DFT results

| crystal | symmetry | case | functional | remark | result |
|---|---|---|---|---|---|
| InAl4P5 | R3m | at 1.5 GPa | r²SCAN | - | frequency of the lowest Γ-point optical mode (negative values denote imaginary frequencies) 54.04 cm⁻¹ |
| Nb2WMo9 | Immm | - | PET-OMAD-S (machine-learned potential) | - | v_t (polycrystal) 2.836 km s⁻¹; elastic Debye temperature θ_D 378.8 K |
| CaHf2Ir2 | I4/mmm | - | r²SCAN | - | D_calc 11.83 g/cm3; mean NN distance 2.782 Å; cell length a 4.447 Å; lattice parameter c 11.10 Å; average nearest-neighbor distance at the 4-coordinate Hf site 2.672 Å |
| SnGe5Si2 | Amm2, #38 | - | HISS | - | computed smallest valence-to-conduction band gap at the same k-point 0.679 eV |
| SnSi6C | P-42m, #111 | +2.4% biaxial strain in the (001) plane, other dimensions held | MACE-MPA-0 (machine-learned potential) | - | total energy per atom referenced to zero strain 10.89 meV/atom; avg. in-plane stress (+ = tension) 3.644 GPa |
| PtCu2Nb | P4/mmm, #123 | on the lattice of NbRu2Pt | r²SCAN | - | mean NN distance 2.746 Å; average nearest-neighbor distance at the 12-coordinate Cu site 2.754 Å |
| GaBi3O | Pm-3m, #221 | - | r²SCAN | - | average volume per atom 24.4 Å3/atom |
| AlGa4N2As3 | R3m, #160 | - | HISS | - | average volume per atom 17.6 Å3/atom |
| Ba2NF | R-3m, #166 | at 2 GPa | LDA | - | computed smallest valence-to-conduction band gap at the same k-point 0.644 eV |
| PbCdTl2Br6 | R3, #146 | on the lattice of Tl2SrPbBr6 | LDA | - | computed bandgap 1.99 eV |
| Hf2Nb2NiPd | P4mm | - | GGA-PBEsol | - | average volume per atom 17.0 Å3/atom |
| PbHfO4 | Pmmm, #47 | - | r²SCAN | - | D_calc 9.374 g/cm3; mean NN distance 2.106 Å; cell length a 3.292 Å; unit-cell parameter b 6.948 Å; lattice parameter c 6.965 Å; average nearest-neighbor distance at the 6-coordinate Pb site 2.149 Å |
| Pb4STe3 | C2/m, #12 | +1.5% uniaxial strain along [010] | LAK | - | computed smallest valence-to-conduction band gap at the same k-point 1.221 eV |
| GaRhTi | P63/mmc, #194 | - | PET-OMAD-S (machine-learned potential) | - | c44 6.87 GPa; Voigt-Reuss-Hill Poisson ratio ν_VRH 0.414; longitudinal sound speed in the polycrystalline material 4.909 km s⁻¹; v_t (polycrystal) 1.879 km s⁻¹; elastic Debye temperature θ_D 261.6 K |
| Hf2ZrCaO7 | C2, #5 | +1% biaxial strain in the (001) plane | HSE06+BSE | - | ground-state direct-exciton binding energy 0.942 eV; lowest dipole-allowed exciton energy 5.370 eV; refractive index at 589 nm including excitonic effects 2.013 |
| CaBaC4N4S4 | C2, #5 | - | GGA-PBEsol | without LO-TO splitting | top zone-centre optical mode 2054 cm⁻¹ |